Simulation summary

With HSE06, we obtain for AuSnSb (F-43m) a formation enthalpy of 0.01 eV atom⁻¹. Calculations on monoclinic Y$_4$Zr$_3$ScP$_4$ (C2/m, monoclinic) with PBEsol yield a volume per atom of 20.1 A^3/atom. With r2SCAN, we obtain for half-Heusler TiCoAs (F$\bar{4}$3m, cubic) an a of 5.567 Å, a calculated density of 6.995 g/cm^3 and a mean nearest-neighbour (NN) spacing of 2.411 Å. With HSE06, we obtain for tetragonal strontium aluminum niobate (Sr$_2$AlNbO$_6$) (P4/mmm, tetragonal) a calculated minimum direct energy gap of 2.533 eV. With r2SCAN, we obtain for In6SbAs5 (Cm) an a of 7.570 Å, a lattice parameter b of 13.12 Å, a c of 7.679 Å, a calculated density of 5.465 g/cm^3, a mean nearest-neighbour (NN) spacing of 2.588 Å and a β (conventional cell) of 109.1 °. Calculations on monoclinic AuNO$_2$F$_6$ (P2/m, monoclinic) (0.5 GPa) with rVV10 yield a calculated minimum direct energy gap of 1.790 eV. With LDA, we obtain for monoclinic Cs$_2$Zn$_2$AsP (C2/m, monoclinic) a volume per atom of 27.7 A^3/atom. Calculations on trigonal Rb$_2$KCl$_3$ (P$\bar{3}$m1, trigonal) with HSE06 yield a calculated density of 2.488 g/cm^3, a mean nearest-neighbour (NN) spacing of 3.261 Å, an a of 4.632 Å, a c of 11.36 Å and an average of the 6 shortest interatomic distances from the Cl site of 3.278 Å. With HSE06, we obtain for trigonal LaCu$_2$InO$_4$ (P$\bar{3}$m1, trigonal) (+3% biaxial (0001) strain at constant perpendicular cell length) a lowest optical-branch frequency at the BZ center (negative for an imaginary mode) of 37.52 cm-1. With r2SCAN, we obtain for tetragonal PtNiAl$_2$ (P4/mmm, tetragonal) a calculated density of 9.773 g/cm^3, a mean nearest-neighbour (NN) spacing of 2.537 Å, an a of 2.959 Å, a c of 5.974 Å and a closest interatomic contact involving platinum of 2.642 Å. Calculations on trigonal In$_2$GaAlP$_4$ (P3m1, trigonal) (6 GPa) with GAM (remark: without LO-TO splitting) yield a highest phonon wavenumber at q = 0 (without LO–TO splitting) of 468 cm-1. With v2-sregTM, we obtain for L12 Pt3Ag (Pm-3m) (-1.6% uniaxial strain along [001]) (remark: doubtful) an electronic density of states near the Fermi level (within about 0.2 eV) of 0.913 states/eV per atom. Calculations on Ca2PtGaO6 (R-3) with HSE06 yield a bulk elastic modulus of 181 GPa. Calculations on triclinic Mg$_6$S$_2$Te$_3$Se (P1, triclinic) with HSE06 yield an electron effective mass of 0.21 m_0. Calculations on MgLa2TiO6 (R-3) with B3LYP yield a calculated electronic band gap of 5.19 eV. With PBE0, we obtain for tetragonal Rb$_2$Cd$_2$F$_4$BrCl (I4mm, tetragonal) a calculated minimum direct energy gap of 5.376 eV. With r2SCAN, we obtain for rhombohedral W$_2$TaVC$_4$ (R$\bar{3}$m, rhombohedral) an electronic density of states near the Fermi level (within about 0.2 eV) of 0.471 states/eV per atom. With r2SCAN, we obtain for rhombohedral InAl$_3$PSb$_3$ (R3m, rhombohedral) (same cell size and shape as GaAl$_3$PSb$_3$) a mean nearest-neighbour (NN) spacing of 2.540 Å and an average of the 4 shortest interatomic distances from the In site of 2.628 Å. Calculations on hexagonal KAgTe (P$\bar{6}$m2, hexagonal) with PBEsol yield a formation enthalpy of -0.60 eV atom⁻¹. With HSE06, we obtain for B4 magnesium selenide ((10$\bar{1}$0) plane strained biaxially by -1.5%) a volume per atom of 26.0 A^3/atom. With PBEsol, we obtain for hexagonal Zr$_2$ZnN (P6$_3$/mmc, hexagonal) an ab-plane electron-phonon resistivity at 300 K of 34.07 micro-ohm cm, a phonon contribution to the c-axis resistivity at 300 K of 69.37 micro-ohm cm, an electron-phonon coupling constant λ of 0.624 and a mean free path l$_e$ of conduction electrons at 300 K of 4.982 nm. With r²SCAN+D3(BJ), we obtain for tetragonal Sr$_2$SeH$_2$ (I4/mmm, tetragonal) a volume per atom of 19.9 A^3/atom. With r²SCAN+rVV10, we obtain for trigonal Sn6SSeTe4 (P3m1) a volume per atom of 29.6 A^3/atom. Calculations on hexagonal La$_3$CdAl$_3$Ge$_2$ (P$\bar{6}$2m, hexagonal) with PET-MAD-S 1.6 (machine-learned potential) yield a lowest optical-branch frequency at the BZ center (negative for an imaginary mode) of 61.32 cm-1.